F-43m LiZnN(110) on F-43m CdSe(110) by r2SCAN+rVV10 with HSE06 band edges → valence band lineup (LiZnN measured from CdSe) 0.304 eV, conduction band lineup (LiZnN measured from CdSe) 0.813 eV
orthorhombic SrZnO2(100)/hexagonal WSe2(0001) stack, coincidence cell 2 by r2SCAN+rVV10 with HSE06 band edges → valence band lineup (SrZnO2 measured from WSe2) 0.298 eV, conduction band lineup (SrZnO2 measured from WSe2) 2.74 eV
F-43m VFeSb(110) on F-43m InP(110) by r2SCAN+rVV10 with HSE06 band edges → valence band lineup (VFeSb measured from InP) 0.631 eV, conduction band lineup (VFeSb measured from InP) 0.694 eV
cubic KCl(100)/cubic RbH(100) stack by r2SCAN+rVV10 with HSE06 band edges → valence band lineup (KCl measured from RbH) -3.13 eV, conduction band lineup (KCl measured from RbH) -0.435 eV
R-3c CaCO3(10-14) on R-3 CaMgC2O6(10-14) by r2SCAN+rVV10 with HSE06 band edges → valence band lineup (CaCO3 measured from CaMgC2O6) 0.203 eV, conduction band lineup (CaCO3 measured from CaMgC2O6) 0.138 eV
Pnma P2O5(100) on P3221 SiO2(01-11) by r2SCAN+rVV10 with HSE06 band edges → valence band lineup (P2O5 measured from SiO2) -0.885 eV, conduction band lineup (P2O5 measured from SiO2) -1.14 eV
P63mc GaN(10-10) on R-3 Ba2BiSbO6(10-11) by r2SCAN+rVV10 with HSE06 band edges → valence band lineup (GaN measured from Ba2BiSbO6) -0.345 eV, conduction band lineup (GaN measured from Ba2BiSbO6) 0.153 eV
tetragonal Si3Ge(112) [diamond structure (110)]/orthorhombic perovskite BaTiO3(010) stack by r2SCAN+rVV10 with HSE06 band edges → valence band lineup (Si3Ge measured from BaTiO3) 3.16 eV, conduction band lineup (Si3Ge measured from BaTiO3) 0.472 eV